When monoclinic RbNaAg4Au2S4 in C2/m is calculated with r2SCAN (remark: doubtful: the cell and its end members may not have kept one structure), the excess enthalpy over a mechanical mixture of C2/m RbAg2AuS2 and C2/m NaAg2AuS2 is 5.851 meV per atom.